the reaction SiCl4* → SiCl3* + Cl* on Ru/Si-terminated CsCl-type RuSi(110) precovered with 3.1 PF3 per nm², 0.97 nm² cell by rev-vdW-DF2 (remark: DFT didn't follow the whole path) -> transition-state Cl–Si bond length for the bond being broken 2.19 Å, magnitude of the imaginary frequency at the transition state in the rigid-slab approximation 117 cm^-1, net charge on the adsorbate at the saddle point (Bader partitioning) -0.19 e, zero-point energy contribution to the forward activation barrier -0.03 eV